formula & symmetry & case & theory & remark & result \\
\hline
Al2SiS & I-42d, tetragonal & substitutional Ni on the Al site (Ni_Al), 1 out of 32 & r²SCAN+rVV10 & - & net spin magnetization integrated over the cell 1 Bohr magnetons; largest on-site spin moment 0.744 Bohr magnetons \\
ScSe2 & P-1 & sheet, 3 layers & DFT (LDA) & - & hole effective mass (harmonic mean over directions) 1.284 m0 \\
Pd2Cr2C & R-3m, rhombohedral & - & HSEsol & - & calculated Eg 0.00 eV \\
Ba3Pt7Sn2 & C2/m & - & WC & - & mean density of states in a window of roughly ±0.4 eV centred on EF 0.410 states/eV per atom \\
Y2Pd4GaSn3 & P-4m2 & neutral Y vacancy, 30-atom cell & DFT-HSE06 & - & mean density of states in a window of roughly ±0.4 eV centred on EF 0.413 states/eV per atom \\
Pd2Ta(001) slab & I4/mmm, tetragonal & d_slab = 8.4 Å & optPBE-vdW & - & electron work function 5.21 eV \\
ZrTe3 & P21/m & - & rVV10 & - & formation energy per atom -0.65 eV per atom \\
Sn3Ge3S4Se8 & - & free-standing 2D crystal & DFT-HSE06 & - & calculated Eg 1.00 eV \\
CsCl2 & I4/mmm, tetragonal & - & r²SCAN+SOC & - & atomic volume 39.4 Å³ per atom \\
MgZn7O8 & C2/m & neutral O interstitial, 48-atom cell, from the pure elements & DFT (LDA) & doubtful: it includes the strain energy of another functional's geometry & formation energy E_f 1.02 eV \\
SnZn4Sc3Si & P-6, hexagonal & - & DFT-r2SCAN & - & atomic volume 17.7 Å³ per atom \\
CaCsP & P4/nmm, tetragonal & neutral native P interstitial (P_i), 48-site supercell & DFT-r2SCAN & - & maximum host-atom displacement Δr_max 0.757 Å \\